formula & case & functional & remark & result \\
\hline
Cu (fcc) sigma-7 (321)[-111] symmetric tilt grain boundary with H solute & 0.96 nm² per solute atom & DFT (r2SCAN) & not checked against measurements & solute energy at the most stable free-surface site on either side of the fracture, relative to interstitial solution in bulk Cu (negative = segregates) -0.75 eV \\
O at the Cu/TaN coincidence phase boundary, (111) plane of Cu against the N-terminated (0001) plane of WC-type TaN & interfacial solute density of one atom per 0.66 nm², 4:3 surface cells in coincidence at 30°, TaN side strained by -0.6% and -0.6% & DFT (r2SCAN) & not checked against measurements; an idealized interface, with no sites tried inside the TaN; the fracture surfaces are metastable; the host has moments that may be an artifact & free surface segregation energy, bulk Cu interstitial site → Cu fracture surface (negative when surface-bound) -1.88 eV \\
N at the coincidence interface of Cu(111) with N-terminated TiN(111) & one solute atom per 0.66 nm², matched at 4:3 surface cells, rotated by 30°, TiN strained by -2.4% and -2.4% & DFT (r2SCAN) & not checked against measurements; an idealized interface, with no sites tried inside the TiN & free surface segregation energy, bulk Cu interstitial site → Cu fracture surface (negative when surface-bound) -0.67 eV \\
O at the Cu(111)/C-terminated 3C-SiC(-1-1-1) coincidence interface & interfacial solute density of one atom per 0.72 nm², 13:9 surface cells in coincidence at 13.9°, SiC side strained by -1.4% and -1.4% & DFT (r2SCAN) & not checked against measurements; an idealized interface, with no sites tried inside the SiC; includes a transfer of charge that parted faces wouldn't have & free surface segregation energy, bulk Cu interstitial site → SiC fracture surface (negative when surface-bound) -1.23 eV \\